Simulation summary

Within PBEsol on HSE06 geometries, Cl on O's site next to Li on Ga's site in β-Ga2O3 [C2/m] (charge +1, spin 1, on the Ga site with 4 O at a mean 1.84 Å and the O site with 3 Ga at a mean 1.91 Å, about Cs symmetry, nucleus: Ga with 4 O at 1.81 to 1.86 Å, 3.26 Å from the atom with the most spin) is found to have a nuclear quadrupole coupling constant (NQCC) of gallium-69 of -22.6 MHz and an integrated spin magnetization in the atom's Voronoi volume of -0.002 electrons.

Within HSE06, a Hf–Zr defect pair (Hf(Y)–Zr(Y)) in cubic Y2O3 [Ia-3, #206] (charge +1, spin 1/2, on the Y site with 6 O at a mean 2.28 Å and the Y site with 6 O at a mean 2.28 Å, about C1 symmetry, nucleus: O with 1 Hf at 2.09 Å, 1 Zr at 2.21 Å and 2 Y at 2.37 to 2.44 Å, 2.21 Å from the atom with the most spin) is found to have an integrated p spin density inside the atomic PAW sphere of 0.013 electrons.

Within r2SCAN+rVV10, an orthorhombic (Pca2_1) Hf0.5Zr0.5O2(001) ferroelectric capacitor with Mo(110) electrodes at zero bias (8 cation planes thick, ordered alloy, bcc Mo strained to fit the film, single domain, polarization counted from cubic fluorite, with Sn in place of all the outermost cations at its top interface, polarized away from the top interface, planes counted from the interface that the polarization points away from) (remark: not checked against measurements; an interface reacted) is found to have a DOS at the Fermi level in cation layer 7 of 0.0075 per eV per cation and a DOS at the Fermi level in cation layer 8 of 0.16 per eV per cation.

hexagonal BeO [P63mc, #186] (WZ, (0001)[2-1-10] shear loading, other σij = 0) was studied in PBEsol (remark: the same calculation in r2SCAN missed its lab check), where its ideal shear strength τ_max (first peak of true stress vs. strain) equals 25.6 GPa.

A Zn atom (neighbours O at 1.90, 2.00, 2.05 and 2.16 Å; nearest metal Zn at 2.78 Å; 5.09 Å from the defect) at an O vacancy holding one H (charge 0; as H on metal; the missing O was bonded to 1 Ga and 3 Zn; nearest metals Ga at 2.0 Å, Zn at 2.0 Å, Zn at 2.3 Å, Zn at 2.4 Å and Ga at 3.6 Å) in amorphous Ga-Zn oxide (Ga:Zn = 1:2) was studied in r2SCAN (remark: not checked against measurements; a learned potential made the glass; the isotropic part lacks core polarization; this form is never the stable one in HSE06), where its isotropic ⁶⁷Zn hyperfine coupling constant equals 9.0 MHz, its ⁶⁷Zn HFC tensor principal value of least magnitude equals 8.7 MHz, its intermediate-magnitude principal value of the ⁶⁷Zn hyperfine tensor equals 8.9 MHz and its principal ⁶⁷Zn hyperfine coupling constant of largest magnitude equals 9.5 MHz.

Within RPBE//rev-vdW-DF2, the reaction Ni(Me-amd)2* → Ni(CH3NC(CH3)NCH2)(Me-amd)* + H* on Ni/Si-terminated NiSi(111) precovered with 3.9 I per nm² (1.54 nm² cell, Me-amd: N,N'-dimethylacetamidinate) (remark: the surface itself rearranges; the layer rearranges into a higher form than its reference, and a lower one may exist; an adsorbed state may be short-lived; it may split as it lands; the barrier may be far too high, as the path may not begin at the reactant's lowest pose) is found to have a forward barrier Ea,fwd, referenced to the adsorbed reactant of 1.29 eV.

A Pt interstitial in alpha-Al2O3 [R-3c, #167] (M_tot = 0 μ_B at q = 0, M_tot = 1 μ_B at q = -1, metastable state at q = 0) was studied in r2SCAN + one-dimensional multiphonon theory with HSE06 coupling (remark: one charge is never the lowest (negative U); one vibration describes it poorly; from an extrapolated curve; near or past the s-wave limit, so it only shows fast capture; such values missed their lab check badly, and real capture can be far faster), where its direct multiphonon electron capture cross-section at 300 K, charge state 0 equals 5.1e-14 cm².

Reacted Zr(NMe2)4 (turned into C8H25N4Zr (with H from the slab, on O)) on β-Si3N4(0001) termination carrying 6.0 OH + 6.0 NH per nm² (adsorbate coverage of 0.67 per nm²) was studied in r2SCAN on r2SCAN+rVV10 geometries (remark: the surface is metastable, as it has a lower form; other products may be lower), where its vacuum-level shift upon adsorption (vs. the adsorbate-free surface) equals -1.01 eV.

Within r2SCAN on r2SCAN+rVV10 geometries, a surface Al atom (bonded to 6 Al, and to F of the adsorbate; 0.4 Å above the adsorbate-free surface's top heavy atom) beside reacted hexafluorobutadiene (split into 2 × F (on Al) and C4F4 (on Al)) on bare Al(111) (coverage 0.91 per nm²) (remark: other products may be lower) is found to have a Bader charge on Al in the ground state of 1.07 e and a QTAIM charge of Al in the presence of the core hole, including the hole's charge of -0.25 e.

A substitutional vanadium impurity at the Al site in α-AlF3 [R-3c, #167] was studied in r2SCAN with HSE06 band edges (remark: less sure for a partly filled d or f shell; an unsure finite-size correction; the carriers may be the host's own; a charge may not be stable; the host's gap may be too narrow; this method missed its lab check), where its (2+/1+) thermodynamic transition level above the valence band edge equals 1.62 eV and its (2+/1+) thermodynamic transition level below the conduction band edge equals 8.90 eV.

Within r2SCAN, an O atom (bonded to 2 Ga and 1 Zn; 3.91 Å from the defect) at interstitial H (charge -1; as H on metal; nearest metals Zn at 1.6 Å, Zn at 1.7 Å, Zn at 2.8 Å, Zn at 2.8 Å and Ga at 3.0 Å) in amorphous In-Ga-Zn oxide (In:Ga:Zn = 2:1:3) (remark: not checked against measurements; a learned potential made the glass; usually not the lowest form at this charge; without the cell's charged background, about 0.2 eV higher per unit of positive charge; with the core hole its sign may differ) is found to have an O 1s BE shift (initial state only) vs. mean O BE of the defect-free film of -0.40 eV and a ΔEB(O 1s, initial state) with respect to the same site in the defect-free cell of -0.58 eV.

The band of the torsion of CH3 bonded to Si (mixed with the torsion of CH3 bonded to N; one mode per cell) at the reacting site after the step SiMe3* → SiMe2* + Me* (earlier: SiMe3(NMe2) dissociates at its bond to NMe2) on bare Ru(0001) (1.0 nm² cell) was studied in PBEsol (remark: such values missed their lab check in r2SCAN+rVV10; the product may have lower forms), where its wave number (harmonic) equals 361 cm⁻¹.